Simulation summary

DFT-r2SCAN run on tetragonal AgMg2Ge2 (No. 127) finished: T_vis of a 10 nm film = 32 %
r²SCAN+U with HSE06's shift run on amorphous Al0.37Si0.34La0.29Ox (remark: a learned potential made the glass) finished: computed optical gap E_opt from Tauc extrapolation = 6.127 eV, refractive index at a wavelength of 633 nm = 1.747
r²SCAN+U+rVV10 run on trigonal MnHgKBr6 (No. 163) finished: unsigned quadrupole coupling constant (QCC) of Hg = 10.1 MHz, highest Hg NQR frequency = 5.06 MHz
r²SCAN+rVV10 run on ZnO(10-10) [P63mc]/SiO2(10-10) [P3221] finished: ideal work of separation (W_sep) = 1.91 J m⁻², interface dipole (ID) = -0.56 eV
DFT-r2SCAN run on monoclinic Zn4Mg5Ba2 (No. 12) finished: universal anisotropy factor AU = 1.3
r²SCAN+rVV10 run on tetragonal AuFr2Cl5 (No. 107) finished: electric field gradient Vzz at Au = -10.3 ×10²¹ V/m², asymmetry parameter of the electric field gradient at Au = 0.00, unsigned quadrupole coupling constant (QCC) of Au = 136 MHz, highest Au NQR frequency = 68.1 MHz
DFT-HSE06 run on Sr2MnCrO6 (P4/mmm) finished: largest sphere-integrated Mn moment magnitude = 2.64 μB, largest sphere-integrated Cr moment magnitude = 1.76 μB
r²SCAN+rVV10 run on 1L antimonene/Sn(100) finished: vacuum level change (sheet-covered minus bare surface) = 0.005 eV
HSE06+SOC run on monoclinic AgYSeS (No. 4) finished: thermopower S (undoped, best-conducting direction, 900 K) = -388 uV/K, zero-doping Seebeck coefficient at 900 K in the third most conductive principal direction = -80 uV/K
r²SCAN+rVV10 run on P63/mmc Hf(10-11) on P3121 GeO2(10-10) (remark: this method failed a lab check: work of separation) finished: ideal work of separation (W_sep) = 4.09 J m⁻²
r²SCAN with HSE06 band edges run on orthorhombic GaScSr2O5, Mg_Sc center, growth conditions giving the lowest defect formation energy (remark: further charges may be stable) finished: E_f(q = 0, EF = E_VBM) = 1.04 eV
DFT-r2SCAN run on orthorhombic IrCo2Fe3 (No. 65), 193Ir Mössbauer resonance finished: Mössbauer quadrupole splitting of iridium = 0.10 mm/s
r²SCAN with HSE06 band edges run on monoclinic CdCa9O10 (No. 12), Cd_i center, growth conditions giving the lowest defect formation energy (remark: further charges may be stable) finished: E_f(q = +2, EF = E_VBM) = 0.99 eV
HSE06+SOC run on triclinic W2Ca2SrBa3O12 (No. 1), electron transport finished: peak relaxation-time-normalized power factor at 900 K = 47 ×10¹⁰ W/(m K² s)
r²SCAN+rVV10 run on BaAu2InSe4 (I222) finished: electric field gradient Vzz at Au = -22.9 ×10²¹ V/m², asymmetry parameter of the electric field gradient at Au = 0.10
DFT-r2SCAN run on tetragonal InAu2Mg2 (No. 127) finished: unsigned quadrupole coupling constant (QCC) of Au = 135 MHz, highest Au NQR frequency = 74.8 MHz
r²SCAN with HSE06 band edges run on triclinic MgCaP2O7 (No. 2), N_O center, Wyckoff 2i, x = 0.22, y = 0.89, z = 0.02, growth conditions giving the defect its lowest formation energy finished: ΔHf (EF = E_VBM + Eg/2) = 1.03 eV
r²SCAN with HSE06 band edges run on triclinic W2Ag2O7 (No. 2), F_O center, 2i site at (0.17, 0.51, 0.7), in equilibrium with the host's decomposition products (remark: further charges may be stable) finished: E_f(q = +1, EF = E_VBM) = -0.78 eV
DFT-r2SCAN run on hexagonal close-packed Ir finished: electric field gradient Vzz at Ir = 1.44 ×10²¹ V/m², asymmetry parameter of the electric field gradient at Ir = 0.00, unsigned quadrupole coupling constant (QCC) of Ir = 28.4 MHz, highest Ir NQR frequency = 14.2 MHz
r²SCAN+rVV10 run on tetragonal In5AuTe8 (No. 111), 197Au Mössbauer resonance finished: Mössbauer quadrupole splitting of gold = 0.09 mm/s, electric field gradient Vzz at Au = 0.89 ×10²¹ V/m², asymmetry parameter of the electric field gradient at Au = 0.00
DFT-r2SCAN run on orthorhombic Ga2InAuSr (No. 44), 197Au Mössbauer resonance finished: Mössbauer quadrupole splitting of gold = -1.24 mm/s, electric field gradient Vzz at Au = -11.7 ×10²¹ V/m², asymmetry parameter of the electric field gradient at Au = 0.05
DD-RSH-CAM run on double perovskite InBa2SbO6, K_Ba center (remark: further charges may be stable) finished: E(0/+) - E_VBM = 1.19 eV, E_CBM - E(0/+) = 2.68 eV
r²SCAN with HSE06 band edges run on rock salt SrO (No. 225), La_Sr center (remark: further charges may be stable) finished: E(0/+) - E_VBM = 4.77 eV
r²SCAN+rVV10 with HSE06 band edges run on PbSe(110) [Fm-3m] deposited on YScO3(100) [Pnma] (remark: this method missed its lab check) finished: conduction band discontinuity ΔEc (positive if higher in PbSe) = -3.44 eV
DFT-r2SCAN run on orthorhombic CuLaO3 (No. 57) finished: conduction-band polaron mass = 5.4 mₑ
r²SCAN+SOC run on LaRh2O6 (P-31m) finished: m_orb(O) for M ∥ c = 0.010 μB, orbital moment μL of O with magnetisation parallel to [1 −1 0] = 0.011 μB
DFT-r2SCAN run on amorphous Bi0.53Pb0.33Ta0.14Ox (remark: a learned potential made the glass) finished: DC dielectric constant = 25.143
HSE06+SOC run on Al0.6875In0.3125N/Ga0.875In0.125N heterojunction, pseudomorphic on GaN(0001) (remark: this method failed a lab check: barrier for holes) finished: valence band discontinuity ΔEv (positive if higher in Al0.6875In0.3125N) = -0.319 eV
DFT-r2SCAN run on Co4Ga3Al (P4/mmm) finished: CIE a* = 1
r²SCAN+rVV10 run on PbI2 on ZrNBr finished: interfacial dipole shift = 0.014 eV
DFT-r2SCAN run on tetragonal AlWV2 (No. 123) finished: ΔE_hull = 51 meV per atom
DFT-r2SCAN run on monoclinic TiGeO4 (No. 14), 300 K finished: intragranular κ_lat along the a axis (grain size 100 nm) = 4.8 W/(m K), κL ∥ b (within one 100 nm grain) = 4.8 W/(m K), c-axis κph within one 100 nm crystallite = 5.7 W/(m K)